Computed values

compound & space group & functional & magnetic moment per atom [μB per atom] \\
\hline
CuIn$_5$Se$_8$ & F$\bar{4}$3m & r²SCAN & 0.00 \\
lutetium oxyiodide & P4/nmm & HSE06+D3 & 0.00 \\
Hf3Pd2 & I4/mmm & r²SCAN & 0.00 \\
Ba$_3$LaP$_3$ & R3c & r2SCAN+rVV10 & 0.00 \\
MnSr$_2$LiH$_6$ & R$\bar{3}$m, no. 166 & r2SCAN+rVV10 & 0.00 \\
GaCl & Fm-3m & vdW-DF3-opt2 & 0.00 \\
Li$_2$CuSn & F$\bar{4}$3m & r²SCAN & 0.00 \\
PbInNbS$_2$ & R3m & PBEsol & 0.00 \\
LaAsTe & Pnma & r2SCAN+rVV10 & 0.00 \\
Zr$_4$PtCd & P4/mmm & PBEsol & 0.00 \\
Li$_{13}$(PNO$_3$)(PO$_4$)$_3$ & Pm & r2SCAN+rVV10 & 0.00 \\
KCaBi & P4/nmm & r²SCAN & 0.00 \\
Na$_2$LiGa$_3$Te$_6$ & Fdd2 & r2SCAN+rVV10 & 0.00 \\
MgCuIn & P-62m & r²SCAN & 0.00 \\
NaLi$_3$N & R3m & r2SCAN+rVV10 & 0.00 \\
orthorhombic cesium alanate & - & r2SCAN+rVV10 & 0.00 \\